- Bi2 S5 Si1 in I4/mmm: r2SCAN+rVV10 ρ 5.16 g/cc, decomposition energy ΔE_d (compound minus competing phases) 277 meV/atom, cohesive energy (E_coh) 3.45 eV atom⁻¹, N(E_F) 0.29 per eV per atom
- Al2 Ca4 Cu3 Nd4 O16 in Cmcm: r2SCAN linear response paramagnetic Curie temperature θ_p from linear-response theory -307 K, magnon velocity from linear response 190.3 km s⁻¹, mean-field Néel temperature T_N from linear-response theory 477 K
- Co1 H3 Ti1 in Cmcm: r²SCAN E_f -0.3 eV atom⁻¹
- La1 Sc3 Si3 in Pnma: r²SCAN E_f -0.8 eV atom⁻¹
- V4Co2AlB12 in Immm: r²SCAN mean atomic volume 8 Å³/atom
- O1 Si1 in C2: r²SCAN mean atomic volume 15 Å³/atom
- F1 In2 Li3 Se4 in P-421m: r²SCAN mean atomic volume 23 Å³/atom
- Bi2 Li1 in C2/m: r2SCAN+rVV10 E_f -0.2 eV atom⁻¹
- Mn2 Si1 Ta1 in Fm-3m, double counting: fixed, bands: r2scan, kelvin: 600: r2SCAN+DMFT at 600 K with a fixed double counting, paramagnetic band gap of the paramagnetic state from DMFT 0.0 eV, m*/m_DFT from DMFT 1.40, DMFT electronic specific heat coefficient per formula unit 13.5 mJ/(mol K²), largest long-lived local moment of the paramagnet along a single axis from dynamical mean-field theory 0.33 Bohr magnetons, highest DMFT-calculated instantaneous local moment along the quantization axis 1.78 Bohr magnetons
- Gd2 O9 W2 in P21/c: r²SCAN ρ 8.51 g/cc, decomposition energy ΔE_d (compound minus competing phases) 0 meV/atom, cohesive energy (E_coh) 6.79 eV atom⁻¹
- CsRuO4(O2)Cl in P-1: r²SCAN ρ 2.91 g/cc, decomposition energy ΔE_d (compound minus competing phases) 45 meV/atom, cohesive energy (E_coh) 3.68 eV atom⁻¹
- ordered Cd0.4Zn0.6O in Pmn21: r²SCAN mean atomic volume 12 Å³/atom
- F1 Nb1 O1 in P2/m: HSE ρ 4.62 g/cc
- Ba1 O7 Re2 in C2/c: r²SCAN calculated minimum direct band gap 0.98 eV
- NaAlH4 in I41/a: HSE calculated minimum direct band gap 5.96 eV
- Be6 Co1 Fe1 Pd4 in P4/mmm: r²SCAN magnetic moment 0.0 μ_B/atom
- Fe1 Ge1 Sc1 in P-62m, spin polarisation off: r²SCAN E_f -0.4 eV atom⁻¹
- Bi1 Mo3 in P2/m: r2SCAN+rVV10 magnetic moment 0.0 μ_B/atom
- Cu4 Nd2 O8 Pd1 in P4/mmm: r²SCAN (remark: 4f moments left out) magnetic moment 0.0 μ_B/atom
- Cu1 O3 Ta1 in C2/m: r²SCAN ρ 7.07 g/cc, decomposition energy ΔE_d (compound minus competing phases) 42 meV/atom, cohesive energy (E_coh) 6.35 eV atom⁻¹
- I4 Rb1 Tl1 in Pnna, start: r²SCAN: GW (G0W0 from r2SCAN) calculated band-gap energy 3.5 eV
- Co3Ni3Cu in R-3m: r²SCAN E_f 0.0 eV atom⁻¹
- K1 Li1 S1 in P4/nmm: r2SCAN+rVV10 ρ 2.04 g/cc, decomposition energy ΔE_d (compound minus competing phases) -51 meV/atom, cohesive energy (E_coh) 3.32 eV atom⁻¹
- N5 Sc1 Zr3 in P21/m: r²SCAN mean atomic volume 13 Å³/atom